Calculations on Ta8Ir in I4/mmm with r²SCAN+SOC yield a DOS within ~0.4 eV of E_F of 0.908 states/eV per atom.

Calculations on a sheet of orthorhombic MoSeTe in Pnnm (1 monolayer) with OFR2 yield a calculated lowest direct band-gap energy E_dir of 1.381 eV.

Calculations on rhombohedral AgPd₅Al₉ in R3 with TM (remark: doubtful: it includes the strain energy of another functional's geometry) yield an E_form of -0.6 eV atom⁻¹.

Calculations on the (001) surface of Ti3V2N4 in C2/m (18.6 Å film) with LDA yield a DOS within ~0.2 eV of E_F of 0.564 states/eV per atom.